Q: What does PET-OMAD-S (machine-learned potential) give for Y2Sc2Ge2N (I4/mmm)?
A: The C44 is 46.24 GPa, the Hill-averaged Poisson ratio is 0.225, the polycrystalline P-wave velocity is 5.783 km s⁻¹, the aggregate shear-wave velocity VS is 3.446 km s⁻¹ and the θD from the mean sound velocity is 422.6 K.

Task: estimate the PBEsol+SOC result for NpNi2Sn2 (#139).
Answer: density of states within about 0.4 eV of the Fermi energy 1.694 states/eV per atom, maximum local spin moment 3.444 μB and largest magnitude of the atomic orbital moment μL 3.756 μB

Q: What does LDA give for HfCoNiSi3 (#160) (+1.5% biaxial strain in the (0001) plane, other dimensions held)?
A: The density of states within about 0.2 eV of the Fermi energy is 0.366 states/eV per atom.

Task: estimate the LAK result for YLu2Au3 (P4/mmm).
Answer: volume 22.9 Å³ per atom